First-principles data

## fcc Cu Σ7(321)[-111] symmetric tilt GB with Zn solute, GB solute coverage = 1.05 atoms nm⁻²
RPBE results
remark: the same calculation in r2SCAN missed its lab check
lowest segregation energy E_seg,min with respect to the most stable solute site in bulk Cu (negative if bound): -0.13 eV

## bare W(110), band of the Mo-C stretch of C bonded to Mo and O (mixed with the skeletal bend at C bonded to Mo and O; 2 modes per cell) at the reacting site after the step Mo(CO)6 → Mo(CO)5* + CO*, 1.1 nm² cell
DFT-PBEsol results
remark: the product may have lower forms
avg. bond length (stretching bonds): 2.031 Å

## layered hexagonal (held flat) Al0.67Sc0.33N with P on 2.08% of the anion sites, stress-free, one quasi-random Al32Sc16PN47 cell
r2SCAN+rVV10 results
effective coordination number of aluminum: 4.4
mean Al bond length: 1.971 Å
effective coordination number of scandium: 4.8
mean Sc bond length: 2.116 Å
effective coordination number of nitrogen: 4.4
mean N bond length: 2.010 Å

## reaction Ru(CH2CHCHCH2)(PhEt)* + O* → Ru(cyclo[C(CHCH3)CHCHCHCHCH])(CH2CHCHCH2)* + OH* on Ru(0001) precovered with 7.5 O per nm², 1.59 nm² cell, PhEt: ethylbenzene
RPBE//rev-vdW-DF2 results
remark: the barrier may be far too high, as the path may not begin at the reactant's lowest pose; the barrier may be too low, as DFT didn't follow the whole path; the clean surface's cell may differ in width
transition-state energy relative to that on the clean surface, both referenced to the gas phase: 1.91 eV

## hydrolytic cleavage of the Si-C linkage of SiF₃-CH₂OH by H₃O⁺(aq) (cluster model, low-k film as deposited or plasma-treated), with 3 extra explicit water molecules and 1 M etchant, via an associative route
LC-ωPBE-D3(BJ)/SMD//B3LYP-D4 results
remark: this method missed its lab check; probably too high, as the hydronium must stay beside the bond
effective activation Gibbs energy at 25 °C (maximum rise above the lowest preceding minimum, reactants included): 166.6 kJ mol⁻¹
common logarithm of the transition-state theory (TST) rate per bond per second in 1 molar etchant at 25 °C: -16.4

## cubic Nb (niobium metal) (space group Im-3m, No. 229), pair of hydrogen and nitrogen interstitials, supercell size: 108 sites
PBEsol on rescaled r2SCAN geometries results
remark: not checked against measurements; the interaction reaches far, so further shells and periodic images may matter; only an order of magnitude, with no vibrational entropy
log10 of the equilibrium association constant K = [XY]/([X][Y]) in dilute solution at 100 °C (pair and free-solute concentrations per host atom): 1.5
log10 of the equilibrium association constant K = [XY]/([X][Y]) in dilute solution at 400 °C (pair and free-solute concentrations per host atom): 1.2

## amorphous In-Zn oxide (In:Zn = 1:2), Zn atom (bonded to 4 O at 1.93 to 2.02 Å), defect-free, quenched sample 4
DFT-r2SCAN results
remark: such values missed their lab check; a learned potential made the glass
⁶⁷Zn NMR quadrupolar coupling parameter C_Q: 13.6 MHz
electric-field-gradient (EFG) asymmetry η: 0.47

## Cl elimination from adsorbed SiH₃Cl to adsorbed SiH₃ on Si-terminated IrSi(011) (lattice axes b < a < c) carrying 19.1 Ir/nm², slab area 1.57 × 10⁻¹⁴ cm² per cell
harmonic transition-state theory on rev-vdW-DF2 results
remark: this method missed its lab check on clean surfaces' barriers; the path may rise further; only an estimate, as no saddle converged; may be too fast, as any rise to the separated fragments isn't counted; a reactant or product has no intact minimum; further bonds break past the saddle
reactive sticking coefficient at 300 °C (log10): -0.2

## unsupported 6-cation-layer Hf₀.₅Zr₀.₅O₂ (-111) slab cleaved from the monoclinic P21/c phase, Hf and Zr in alternate planes, with 2 H2O taken up on each face, doped with 1 La for Hf and 1 interstitial H per 44 Å² cell, dopants in the outermost cation layer at the face with the higher vacuum level before doping
PBEsol on r2SCAN+rVV10 geometries results
remark: the same calculation in r2SCAN+rVV10 missed its lab check
La segregation energy with respect to the middle of the slab (negative values favour segregation): -1.371 eV per La

## bare SrO-terminated tetragonal SrTiO₃(001), etch step SOCl2(g) → Cl (on 4 Sr) + SOCl (on 1 O and 3 Sr), with the surface's Ti-O, Sr-O, Sr-O and Sr-O parted (SOCl2 breaking its S-Cl bond), periodic surface cell, 1.21 nm² in area
RPBE//r2SCAN+rVV10 results
remark: not checked against measurements; a higher saddle may lie on the way; a lower path may exist; the path starts from an adduct; the saddle covers only a later part of the step; the saddle covers only part of the step; the saddle may be that of another motion
barrier height for the reverse reaction: 0.84 eV

## a-As₂Se₃, one Ar atom, lowest-energy site in one cell, centered 2.69 Å from the nearest atom of the pristine glass, shortest contact Ar–Se 3.35 Å
PBE0-D3(BJ) on r2SCAN+rVV10 geometries results
remark: not checked against measurements; a learned potential made the glass
E_sol (vs. free gas, < 0 if bound): -0.01 eV

## Al(111) with no preadsorbed species, band of the rock of CH3 bonded to Si (the higher in wavenumber of 2 such; one mode per cell) at the reacting site after the step SiMe3* → SiMe2* + Me* (earlier: SiMe3(NMe2) dissociates at its bond to NMe2), computational cell 1.1 nm² in area
DFT-PBEsol results
remark: such values missed their lab check in r2SCAN+rVV10; the product may have lower forms
band position (harmonic approximation): 812 cm-1